First-principles data

We ran r2SCAN meta-GGA on sinoite (Si$_{2}$ON$_{2}$) and found that its highest principal lattice thermal conductivity (LTC) at room temperature from an r2SCAN phonon BTE calculation is 99.05 W/(m K).

We ran r2SCAN meta-GGA on GaAs and found that its highest principal lattice thermal conductivity (LTC) at room temperature from an r2SCAN phonon BTE calculation is 44.31 W/(m K).

We ran r2SCAN+rVV10 on rhombohedral CdAlSbSe [R3m, no. 160] and found that its highest principal lattice thermal conductivity (LTC) at room temperature from an r2SCAN phonon BTE calculation is 9.31 W/(m K).

When monoclinic Cu$_{2}$ZnSiTe$_{2}$S$_{2}$ [C2, no. 5] is calculated with r2SCAN meta-GGA, the highest principal lattice thermal conductivity (LTC) at room temperature from an r2SCAN phonon BTE calculation is 6.06 W/(m K).

We ran r2SCAN meta-GGA on tetragonal ZnIn$_{2}$SnP$_{4}$ [I$\bar{4}$2m, no. 121] and found that its highest principal lattice thermal conductivity (LTC) at room temperature from an r2SCAN phonon BTE calculation is 39.03 W/(m K).

When Pb4RhSb3O13 [R3m] is calculated with r2SCAN meta-GGA, the highest principal lattice thermal conductivity (LTC) at room temperature from an r2SCAN phonon BTE calculation is 1.49 W/(m K).

When LiMgPdSn-type TiFeCoAl is calculated with r2SCAN meta-GGA, the highest principal lattice thermal conductivity (LTC) at room temperature from an r2SCAN phonon BTE calculation is 71.99 W/(m K).

We ran r2SCAN meta-GGA on hexagonal Li$_{8}$SiO$_{6}$ [P6$_{3}$cm, no. 185] and found that its highest principal lattice thermal conductivity (LTC) at room temperature from an r2SCAN phonon BTE calculation is 9.04 W/(m K).

We ran r2SCAN meta-GGA on tetragonal ErVO$_{4}$ [I4$_{1}$/amd, no. 141] and found that its highest principal lattice thermal conductivity (LTC) at room temperature from an r2SCAN phonon BTE calculation is 8.98 W/(m K) and its r2SCAN isotope effect P = (κ$_{pure}$ − κ$_{nat}$)/κ$_{nat}$ on the lattice thermal conductivity at room temperature is 0.3 %.

When monoclinic Na$_{4}$Sc$_{3}$InSi$_{8}$O$_{24}$ [P2, no. 3] is calculated with r2SCAN meta-GGA, the highest principal lattice thermal conductivity (LTC) at room temperature from an r2SCAN phonon BTE calculation is 5.76 W/(m K).

We ran r2SCAN+rVV10 on orthorhombic Al$_{2}$Te$_{2}$Se [Imm2, no. 44] and found that its highest principal lattice thermal conductivity (LTC) at room temperature from an r2SCAN phonon BTE calculation is 9.66 W/(m K).

When monoclinic CaV$_{2}$O$_{6}$ [C2/m, no. 12] is calculated with r2SCAN meta-GGA, the highest principal lattice thermal conductivity (LTC) at room temperature from an r2SCAN phonon BTE calculation is 6.77 W/(m K).

We ran r2SCAN meta-GGA on HfSiO4 [I41/amd] and found that its highest principal lattice thermal conductivity (LTC) at room temperature from an r2SCAN phonon BTE calculation is 22.25 W/(m K).

We ran r2SCAN meta-GGA on BaW2O4(PO4)2 [P21/c] and found that its highest principal lattice thermal conductivity (LTC) at room temperature from an r2SCAN phonon BTE calculation is 4.50 W/(m K).

We ran r2SCAN+rVV10 on orthorhombic ordered CdSe$_{0.25}$S$_{0.75}$ [Pmn2$_{1}$, no. 31] and found that its highest principal lattice thermal conductivity (LTC) at room temperature from an r2SCAN phonon BTE calculation is 5.97 W/(m K).

We ran r2SCAN meta-GGA on Cu4TiTe4 [I-42m] and found that its highest principal lattice thermal conductivity (LTC) at room temperature from an r2SCAN phonon BTE calculation is 3.98 W/(m K) and its r2SCAN isotope effect P = (κ$_{pure}$ − κ$_{nat}$)/κ$_{nat}$ on the lattice thermal conductivity at room temperature is 0.82 %.

We ran r2SCAN meta-GGA on orthorhombic NaScCl$_{4}$ [Pbcn, no. 60] and found that its highest principal lattice thermal conductivity (LTC) at room temperature from an r2SCAN phonon BTE calculation is 1.11 W/(m K).

When hexagonal Ba$_{3}$Rh(CN)$_{3}$ [P6$_{3}$/m, no. 176] is calculated with r2SCAN meta-GGA, the highest principal lattice thermal conductivity (LTC) at room temperature from an r2SCAN phonon BTE calculation is 2.59 W/(m K).

We ran r2SCAN meta-GGA on PbGe2O6 [P42/mnm] (temperature: 300) and found that its highest principal lattice thermal conductivity (LTC) at room temperature from an r2SCAN phonon BTE calculation is 11.86 W/(m K), its isotopically pure average lattice thermal conductivity at room temperature (r2SCAN, BTE) is 11.62 W/(m K), its relative weight of four-phonon processes in the scattering of heat-conducting phonons at room temperature (r2SCAN Boltzmann transport) is 3.8 %, its Λ at κ$_{cum}$/κ$_{L}$ = 0.5 (r2SCAN phonon BTE, 300 K) is 31.7 nm, its phononic thermal conductivity κ$_{ph}$ parallel to the crystallographic a axis at room temperature from the BTE at the r2SCAN level is 11.30 W/(m K) and its κ$_{lat}$,b (300 K, BTE, r2SCAN) is 11.30 W/(m K).

When orthorhombic Tl$_{2}$SnO$_{3}$ [Pnma, no. 62] is calculated with r2SCAN meta-GGA, the highest principal lattice thermal conductivity (LTC) at room temperature from an r2SCAN phonon BTE calculation is 3.22 W/(m K).

When hexagonal TiMoN$_{2}$ [P6$_{3}$/mmc, no. 194] (temperature: 300) is calculated with r2SCAN meta-GGA (remark: without scattering by electrons; metallic, and in good metals electrons carry most of the heat; the lattice part leaves out scattering by electrons, so may be too high), the highest principal lattice thermal conductivity (LTC) at room temperature from an r2SCAN phonon BTE calculation is 51.97 W/(m K), the isotopically pure average lattice thermal conductivity at room temperature (r2SCAN, BTE) is 50.58 W/(m K), the phononic thermal conductivity κ$_{ph}$ parallel to the crystallographic a axis at room temperature from the BTE at the r2SCAN level is 51.97 W/(m K), the κ$_{lat}$,b (300 K, BTE, r2SCAN) is 51.97 W/(m K) and the phonon thermal conductivity along the c axis at room temperature from r2SCAN Boltzmann transport calculations is 33.77 W/(m K).

We ran r2SCAN meta-GGA on tetragonal ordered Cd$_{0.2}$Zn$_{0.8}$S [I$\bar{4}$, no. 82] (temperature: 300) and found that its highest principal lattice thermal conductivity (LTC) at room temperature from an r2SCAN phonon BTE calculation is 14.48 W/(m K), its isotopically pure average lattice thermal conductivity at room temperature (r2SCAN, BTE) is 14.77 W/(m K), its relative weight of four-phonon processes in the scattering of heat-conducting phonons at room temperature (r2SCAN Boltzmann transport) is 15.3 %, its Λ at κ$_{cum}$/κ$_{L}$ = 0.5 (r2SCAN phonon BTE, 300 K) is 273.0 nm, its phononic thermal conductivity κ$_{ph}$ parallel to the crystallographic a axis at room temperature from the BTE at the r2SCAN level is 14.48 W/(m K) and its κ$_{lat}$,b (300 K, BTE, r2SCAN) is 14.48 W/(m K).

We ran r2SCAN+rVV10 on chalcopyrite CuGaTe$_{2}$ [I$\bar{4}$2d, no. 122] (temperature: 300) and found that its highest principal lattice thermal conductivity (LTC) at room temperature from an r2SCAN phonon BTE calculation is 13.22 W/(m K), its isotopically pure average lattice thermal conductivity at room temperature (r2SCAN, BTE) is 13.47 W/(m K), its relative weight of four-phonon processes in the scattering of heat-conducting phonons at room temperature (r2SCAN Boltzmann transport) is 15.7 %, its Λ at κ$_{cum}$/κ$_{L}$ = 0.5 (r2SCAN phonon BTE, 300 K) is 199.9 nm, its phononic thermal conductivity κ$_{ph}$ parallel to the crystallographic a axis at room temperature from the BTE at the r2SCAN level is 13.22 W/(m K) and its κ$_{lat}$,b (300 K, BTE, r2SCAN) is 13.22 W/(m K). In experiments on it, the thermal conductivity is 0.064 W/(cm K) (chalcopyrite).

We ran r2SCAN+rVV10 on tetragonal Ga$_{4}$SnSb$_{2}$Te [I$\bar{4}$, no. 82] (temperature: 300) and found that its highest principal lattice thermal conductivity (LTC) at room temperature from an r2SCAN phonon BTE calculation is 13.20 W/(m K), its isotopically pure average lattice thermal conductivity at room temperature (r2SCAN, BTE) is 13.20 W/(m K), its relative weight of four-phonon processes in the scattering of heat-conducting phonons at room temperature (r2SCAN Boltzmann transport) is 12.2 %, its Λ at κ$_{cum}$/κ$_{L}$ = 0.5 (r2SCAN phonon BTE, 300 K) is 165.4 nm, its phononic thermal conductivity κ$_{ph}$ parallel to the crystallographic a axis at room temperature from the BTE at the r2SCAN level is 13.20 W/(m K) and its κ$_{lat}$,b (300 K, BTE, r2SCAN) is 13.20 W/(m K).

When monoclinic Mg$_{2}$Cd$_{2}$TeSe$_{3}$ [C2, no. 5] is calculated with r2SCAN+rVV10, the highest principal lattice thermal conductivity (LTC) at room temperature from an r2SCAN phonon BTE calculation is 4.63 W/(m K).

When trigonal BaCa$_{2}$O$_{3}$ [P$\bar{3}$m1, no. 164] is calculated with r2SCAN meta-GGA, the highest principal lattice thermal conductivity (LTC) at room temperature from an r2SCAN phonon BTE calculation is 4.32 W/(m K).

We ran r2SCAN meta-GGA on rhombohedral KZn2(BO3)Br2 [R32] and found that its highest principal lattice thermal conductivity (LTC) at room temperature from an r2SCAN phonon BTE calculation is 1.30 W/(m K).

We ran r2SCAN meta-GGA on orthorhombic Ba$_{3}$Ti$_{2}$O$_{7}$ [Fmm2, no. 42] and found that its highest principal lattice thermal conductivity (LTC) at room temperature from an r2SCAN phonon BTE calculation is 5.05 W/(m K).

We ran r2SCAN meta-GGA on tetragonal Ge [P4$_{3}$2$_{1}$2, no. 96] and found that its highest principal lattice thermal conductivity (LTC) at room temperature from an r2SCAN phonon BTE calculation is 19.35 W/(m K).

We ran r2SCAN meta-GGA on zincblende BeS [F$\bar{4}$3m, no. 216] and found that its highest principal lattice thermal conductivity (LTC) at room temperature from an r2SCAN phonon BTE calculation is 149.82 W/(m K).

We ran r2SCAN+rVV10 on orthorhombic K$_{2}$GeP$_{2}$ [Ibam, no. 72] and found that its highest principal lattice thermal conductivity (LTC) at room temperature from an r2SCAN phonon BTE calculation is 3.28 W/(m K).

When BaZnOSe [Cmcm] (temperature: 300) is calculated with r2SCAN meta-GGA, the highest principal lattice thermal conductivity (LTC) at room temperature from an r2SCAN phonon BTE calculation is 2.99 W/(m K), the isotopically pure average lattice thermal conductivity at room temperature (r2SCAN, BTE) is 2.22 W/(m K), the relative weight of four-phonon processes in the scattering of heat-conducting phonons at room temperature (r2SCAN Boltzmann transport) is 18.2 %, the Λ at κ$_{cum}$/κ$_{L}$ = 0.5 (r2SCAN phonon BTE, 300 K) is 10.8 nm, the phononic thermal conductivity κ$_{ph}$ parallel to the crystallographic a axis at room temperature from the BTE at the r2SCAN level is 2.11 W/(m K) and the κ$_{lat}$,b (300 K, BTE, r2SCAN) is 1.50 W/(m K).